1. bare Ta(110) surface, surface Ta atom (bonded to 10 Ta, and to O of the adsorbate; 0.1 Å above the adsorbate-free surface's top heavy atom; one of 4 alike) beside reacted H2O2 (split into 2 × OH (on Ta)), coverage 0.81 per nm²: r2SCAN on r2SCAN+rVV10 geometries (remark: other products may be lower) Ta Bader charge (ground state) 0.10 e, Bader charge on core-ionised Ta, counting the hole's positive charge -0.58 e, spread of the Ta 4f7/2 initial-state shifts across like atoms (highest minus lowest) 0.18 eV